Simulation summary

## hexagonal Bi₂Cd in P6/mmm
PET-OMAD-S (machine-learned potential) results
volume per atom: 28.8 Å³/atom